First-principles data

transition-state theory on PBEsol run on single Ta adatom at a square-microfacet (A-type) step on the Rh(111) surface (remark: the same calculation in r2SCAN+rVV10 missed its lab check on barriers; the adatom is metastable, as it's lower once it enters or rearranges the surface) finished: rate per path of descending the step by a hop (25 °C) = 9e-11 s⁻¹, rate per path of descending the step by a hop (100 °C) = 2.8e-06 s⁻¹, rate per path of descending the step by a hop (250 °C) = 0.38 s⁻¹, rate per path of descending the step by a hop (400 °C) = 260 s⁻¹
transition-state theory on RPBE with r2SCAN+rVV10's prefactor run on single W atom adsorbed at the B step edge (triangular microfacet) of Cu(111) (remark: the same calculation in r2SCAN+rVV10 missed its lab check on barriers; the adatom is metastable, as it's lower once it enters or rearranges the surface; functionals disagree on its spin) finished: rate per path of descending the step by a hop (25 °C) = 4.4 s⁻¹, rate per path of descending the step by a hop (100 °C) = 920 s⁻¹, rate per path of descending the step by a hop (250 °C) = 400000 s⁻¹, rate per path of descending the step by a hop (400 °C) = 1.2e+07 s⁻¹
transition-state theory on PBEsol with r2SCAN+rVV10's prefactor run on a single Pd adatom at an A step (with a square microfacet) of Ir(111) (remark: the same calculation in r2SCAN+rVV10 missed its lab check on barriers) finished: rate per path of descending the step by a hop (25 °C) = 12000 s⁻¹, rate per path of descending the step by a hop (100 °C) = 520000 s⁻¹, rate per path of descending the step by a hop (250 °C) = 4e+07 s⁻¹, rate per path of descending the step by a hop (400 °C) = 4.4e+08 s⁻¹
transition-state theory on PBEsol run on homoepitaxial V adatom at a close-packed step on V(110) (remark: the same calculation in r2SCAN+rVV10 missed its lab check on barriers; functionals disagree on its spin) finished: rate per path of descending the step by a hop (25 °C) = 4.2e-09 s⁻¹, rate per path of descending the step by a hop (100 °C) = 6.5e-05 s⁻¹, rate per path of descending the step by a hop (250 °C) = 3.9 s⁻¹, rate per path of descending the step by a hop (400 °C) = 1700 s⁻¹